tetragonal AsF₄Li₇ [P4/mmm, no. 123]
functional: DFT (r2SCAN)
net moment: 0.00 μB per atom

ZnAl3ZrN5 [R3m]
functional: hybrid DFT (HSE06)
calculated least direct gap: 3.94 eV
density: 4.59 g/cm³
energy above competing phases: 24 meV/atom

hexagonal Be₂Ni₃Sc [P6/mmm, no. 191]
functional: DFT (r2SCAN)
net moment: 0.00 μB per atom

tetragonal CaCu₂La₂O₆ [I4/mmm, no. 139]
functional: DFT (r2SCAN)
density: 6.40 g/cm³
energy above competing phases: 8 meV/atom
cohesive energy: 5.71 eV/atom